| formula | space group | theory | remark | top zone-centre optical mode [cm^-1] |
|---|---|---|---|---|
| WPd8 | #139 | EAM (force field) | without LO-TO splitting | 181 |
| Zr5Fe4Co | #123 | MACE-MPA-0 (machine-learned potential) | without LO-TO splitting | 227 |